DFT results

Q: What does TPSS give for LaYSbAs in #160?
A: The density of states within about 0.2 eV of the Fermi energy is 0.144 states/eV per atom.

Q: What does SOGGA give for Ag4In3 in I4/mmm (at 5 GPa) (remark: doubtful)?
A: The density of states within about 0.2 eV of the Fermi energy is 0.263 states/eV per atom.

Task: estimate the r²SCAN result for Nb₂GaAl₃ in #166 (remark: doubtful).
Answer: density of states within about 0.2 eV of the Fermi energy 0.568 states/eV per atom

Task: estimate the r²SCAN result for Fe₆PtNi₂ in #164.
Answer: density of states within about 0.2 eV of the Fermi energy 0.877 states/eV per atom, spin polarisation near the Fermi level -68.97 % and largest single-site spin moment (m_max) 2.948 Bohr magnetons

Task: estimate the BLYP result for Li6Cu2In in Immm (on the lattice of Cu2Au6In).
Answer: density of states within about 0.2 eV of the Fermi energy 0.353 states/eV per atom

Task: estimate the r²SCAN result for PdCuSbSeS in #36.
Answer: density of states within about 0.2 eV of the Fermi energy 0.394 states/eV per atom

Q: What does MS2 give for Ni2In in Cmcm?
A: The density of states within about 0.2 eV of the Fermi energy is 0.746 states/eV per atom.

Task: estimate the PBEsol result for Ge₄SiC in #156 (-3% biaxial (0001) strain at constant perpendicular cell length).
Answer: density of states within about 0.2 eV of the Fermi energy 0.232 states/eV per atom, strain energy 21.51 meV/atom and average in-plane stress (tensile positive) -6.065 GPa

Task: estimate the LAK result for TaTi₃C₂Ge₂ in #25 (+1.6% [001] uniaxial strain) (remark: doubtful: the average over energy may be far from the value at the Fermi level itself, and can even change the other way).
Answer: density of states within about 0.2 eV of the Fermi energy 0.538 states/eV per atom

Task: estimate the r²SCAN result for IrPtCu₃Al₅ in #99.
Answer: density of states within about 0.2 eV of the Fermi energy 0.347 states/eV per atom

Task: estimate the PBEsol result for Sc₃RuIr₂Ga₃ in #189 (remark: doubtful).
Answer: density of states within about 0.2 eV of the Fermi energy 0.768 states/eV per atom

Task: estimate the PBEsol result for Pt₂AgNiSi₄ in #6.
Answer: density of states within about 0.2 eV of the Fermi energy 0.321 states/eV per atom

Task: estimate the rVV10 result for In₃Se₄ in #166 (at 4 GPa).
Answer: density of states within about 0.2 eV of the Fermi energy 0.182 states/eV per atom

Q: What does HSE06 give for TiNi5 in Cmmm (-1.5% biaxial strain in the (001) plane)?
A: The density of states within about 0.2 eV of the Fermi energy is 0.450 states/eV per atom, the strain energy is 4.489 meV/atom and the average in-plane stress (tensile positive) is -4.292 GPa.

Q: What does r²SCAN give for Ag₃CuAl₂ in #38?
A: The density of states within about 0.2 eV of the Fermi energy is 0.245 states/eV per atom.

Q: What does rev-vdW-DF2 give for Ge2RhSe2Te2 in C2/m?
A: The density of states within about 0.2 eV of the Fermi energy is 0.372 states/eV per atom.